Calculated properties

| Compound | Space group | Case | Functional | Remark | Result |
|---|---|---|---|---|---|
| AsSbSe3 | Pnma | neutral Se-on-Sb antisite, 40-atom cell, from the pure elements | r2SCAN+rVV10 | doubtful: it includes the strain energy of another functional's geometry | E_form 1.68 eV |
| AlZrNi2In | Cmmm | - | MACE-MPA-0 (machine-learned potential) | - | cell volume per atom 16.2 Å^3/atom |
| W2MoTeS3Se2 | - | 2D sheet | r2SCAN meta-GGA | doubtful | harmonic mean of the directional hole effective masses 0.504 m₀ |
| chromium disilicide (CrSi2) | I4/mmm | Re_Cr center, site fraction 1/9 | SevenNet-l3i5 (machine-learned potential) | - | energy of substitution 0.81 eV |
| rutile SnO2 | P42/mnm | neutral O vacancy, 24-atom cell, Sn-rich | PET-OMat-S+D3(BJ) (machine-learned potential) | - | E_form 1.55 eV |
| HfZrTiGeO8 | Pmmm | - | DFT (PBE) | - | formation enthalpy -2.85 eV atom⁻¹ |
| Ta3B2 | - | film with its surfaces parallel to the (100) planes, t ≈ 9 Å, outermost Ta atoms replaced with Nb | DFT (PBEsol) | - | electron work function 4.01 eV |
| TaW | Cmmm | (010) surface, 6.9-Å-thick slab | r2SCAN meta-GGA | - | N(E) within ~0.2 eV of EF 0.879 states/eV per atom |
| Ti7WC4 | R3m | B_C center (next to 6 Ti), site fraction 1/8 | DFT (PBEsol) | doubtful: the average over energy may be far from the value at the Fermi level itself, and can even change the other way | N(E) within ~0.4 eV of EF 0.596 states/eV per atom |
| ordered Sc0.75Al0.25N | C2/m | - | PET-OMat-S (machine-learned potential) | - | formation enthalpy -1.72 eV atom⁻¹ |
| Ca6O4SeS | P-3m1 | V_Ca⁰ center (next to 3 O and 3 S), calculated in a cell of 36 atoms | DFT-LDA | - | theoretical widest band gap in the vicinity of the Fermi level 1.342 eV; theoretical highest occupied to lowest unoccupied eigenvalue gap 0.000 eV |
| molybdenum ditelluride (MoTe2) | - | 2D sheet | DFT (PBEsol) | - | ionization potential (IP) 4.94 eV |
| Ga2CS | R3m | (11-20) surface, 5.3 Å film | HSE06@PBE | - | CBM depth below vacuum 4.17 eV |
| PtCu2 | P-3m1 | (11-20) surface, 6.7-Å-thick slab | DFT (PBE) | - | average nearest-neighbor distance 2.519 Å; geometric slab thickness excluding atomic radii 5.273 Å; shortest interatomic distance d_min 2.462 Å |
| LaYAl2O6 | R32 | Hf_La center, site fraction 1/4 | SCAN | doubtful | net magnetic moment of the simulation cell (spin only) 1 Bohr magnetons; maximum site-projected spin moment 0.442 Bohr magnetons |
| InGa5As2P4 | P1 | - | PET-OMAD-S (machine-learned potential) | - | cell volume per atom 21.8 Å^3/atom |